Simulation summary

* Heusler Ni2NbGa [Fm-3m], (110) surface, ending in Ni2NbGa over Ni2NbGa: r2SCAN γ_surf 2.0 J m-2